Simulation summary

When neutral antisite Ca on the Zn sublattice in Ca₃Cu₂Zn₂P₄ (P-3m1) (44-atom cell, μi = μi(pure element)) is calculated with r2SCAN-L (remark: doubtful: it includes the strain energy of another functional's geometry), the defect formation enthalpy ΔHf is -0.22 eV.
When Cl substituting for S (site 1 of 2) in CdS (Pmmn) (1 in 12) is calculated with DFT-PBEsol, the energy of substitution is 0.74 eV.
We ran MACE-MPA-0 (machine-learned potential) on a neutral Si-site vacancy (site 5 of 9) in WCo₄NiSi₉ (R3m) (45-atom cell, μi = μi(pure element)) and found that its defect formation enthalpy ΔHf is 2.28 eV.
When Ti₂PdZn(100) surface (I4/mmm) (film thickness 3.8 Å) is calculated with DFT-PBEsol (remark: doubtful: the average over energy may be far from the value at the Fermi level itself, and can even change the other way), the electronic density of states near the Fermi level (within about 0.2 eV) is 1.235 states/eV per atom.